Calculated properties

formula & space group & theory & Re εr at 633 nm wavelength & imaginary part of the relative permittivity at 633 nm \\
\hline
zirconium molybdenum boride ZrMoB3 & Cmcm & r²SCAN & -1.4 & 26 \\
IrCuGaAl & Cmme & r²SCAN & 13 & 28 \\
intermetallic Sr2Pd4Zn3Al & P-4m2 & r²SCAN & -12 & 13 \\
NbW2Cr & F-43m & r²SCAN & 3.3 & 25 \\
Sr2Mg5As3N2 & I4/mmm & r²SCAN & 5.1 & 1.1 \\
RhAu2Bi8 & C2/m & r²SCAN+rVV10 & -5.9 & 27 \\
Pd2NiGa & Fm-3m & r²SCAN & 1.4 & 12 \\
intermetallic KPtSn3 & I4mm & r²SCAN & -6.0 & 13 \\